Simulation summary

Within LAK + Boltzmann transport, hcp Ru(11-20) under a thin melt-quenched Al2O3 layer (layer of 50 atoms per nm², mean of 2 samples, 80 Å² surface cell) (remark: the same calculation in r2SCAN missed its lab check; a learned potential made the layer) is found to have a diffuse scattering fraction 1 - p (0 for specular scattering) of 0.805, a resistivity increase due to surface scattering times film thickness, per surface, for thick films, averaged over the direction of current flow of 6.18 μΩ cm nm, a (ρ_film − ρ0)·t/2 for a thick film with two identical surfaces, j ∥ [0001] of 3.44 μΩ cm nm and a (ρ_film − ρ0)·t/2 for a thick film with two identical surfaces, j ∥ [11̄00] of 8.91 μΩ cm nm.

The reaction Mo(CO)6 → Mo(CO)5* + CO at a full inhibitor layer of pivalic acid (bound by tBuCOOH + OH* → C5H9O2* + H2O; 2.8 per nm²) on amorphous SiO₂ with 4.1 OH per 100 Å² of surface (cell footprint 1.45 nm²) was studied in r2SCAN+rVV10 (remark: one patch of a glass that a learned potential made; the slab has a lower form), where its Bader atomic charge of the O atom taking part in the reaction, at the transition state equals -1.68 e, its Bader atomic charge of the Mo atom taking part in the reaction, at the transition state equals 1.44 e and its Bader atomic charge of the C atom taking part in the reaction, at the transition state equals 1.18 e.

Within HISS, (O₂)_i in low-density a-InGaZnO₄ (ρ = 5.53 g cm⁻³) (next to a void, where at charge 0 it settles as molecular O₂ in the triplet state, both O atoms lacking bonds to metal cations) (remark: a learned potential made the glass; not checked against measurements, and a related check on crystals missed; one site in one model; includes a lasting rearrangement of the glass) is found to have a (2-/0) defect level below the bottom of the conduction band of 0.78 eV and a (2-/-) defect level below the bottom of the conduction band of 0.50 eV.

Within HSE06 (partly with r2SCAN force constants) + T-matrix and Boltzmann transport, In(Ga) in monoclinic gallium sesquioxide (octahedral Ga site, neutral charge state, defect concentration 1 × 10²⁰ cm⁻³, directionally averaged) (remark: the same calculation in r2SCAN missed its lab check) is found to have a lattice thermal conductivity at 300 K with a boundary scattering length of 20 nm of 5.33 W/mK, a lattice thermal conductivity at 300 K with a boundary scattering length of 100 nm of 8.36 W/mK and a lattice thermal conductivity at 300 K with a boundary scattering length of 1000 nm of 12.4 W/mK.

Within rev-vdW-DF2//r2SCAN+rVV10, the removal of one surface atom as HfF4(g) on hydroxylated m-HfO₂(1̄11) (2.3 terminal and 2.3 bridging OH nm⁻²) after exchange of 3.1 OH nm⁻² for F (simulation cell with a 1.31 nm² cross-section parallel to the surface) (remark: not checked against measurements; an upper bound) is found to have a lowest removal energy found among the sites, with any ligands supplied by the surface of 6.04 eV.

interstitial C near the interface of SiO2 on the polar faces of 4H-SiC (4.5 Å into the amorphous SiO2 from interface 2, the C face, (000-1), of 4H-SiC against SiO2, bonded to 1 O + 1 Si at charge +2, bonded to 1 O + 2 Si at charge -2, Fermi level at the VBM of 4H-SiC, against graphite) was studied in DFT (r2SCAN) (remark: one site in one model; not converged with the cell's size; not checked against measurements), where its E_f (q = -1) equals 6.78 eV.

the bcc Mo(110)/Mo(110) interface with 35.6 × 10¹⁴ O atoms/cm² between the two sides (from bottom to top, no twist between close-packed directions) was studied in r2SCAN + Landauer transport (remark: this method missed its lab check on sharp joins of pure metals; an idealized interface; a lower structure may exist), where its spin-up RA product equals 24.2 fΩ m² and its RA of the spin-down channel alone equals 47.8 fΩ m².

Within optB88-vdW//r2SCAN+rVV10, the reaction [C6H5N]H* + Mo(NMe2)4 → [C6H5N]Mo(NMe2)3* + HNMe2 (Mo(NMe2)4 = tetrakis(dimethylamido)molybdenum) at a full inhibitor layer of aniline (bound by aniline + OH* → C6H6N* + H2O; 4.5 per nm²), less one molecule per cell, on amorphous Al₂O₃ with 7.2 OH per 100 Å² of surface (cell footprint 1.11 nm²) (remark: not checked against measurements; an unconfirmed saddle; its electronic state is in doubt; one patch of a glass that a learned potential made; the slab has a lower form) is found to have a saddle-point energy relative to the isolated reactants of 1.43 eV and an Ea from the adsorbed state of 2.37 eV.